DFT results

DFT (LDA) gives ordered In0.6Ga0.4As0.8Sb0.2 (11-20) (space group R3m) (8.5 Å film) (remark: doubtful: it includes the strain energy of another functional's geometry) a surface energy per unit area of 0.56 J m⁻².
DFT-PBEsol predicts that CoPtZn2 (110) (space group Fm-3m) (10.4 Å film) (remark: doubtful) has an E_vac − EF of 4.90 eV.
PET-OMat-S (machine-learned potential) gives CoNiW2P4 (space group P-3m1) (remark: without LO-TO splitting) a highest Γ-point phonon frequency of 388 cm^-1.
DFT-PBEsol predicts that TiV5W6 (space group Immm) (remark: without LO-TO splitting) has a highest Γ-point phonon frequency of 311 cm^-1.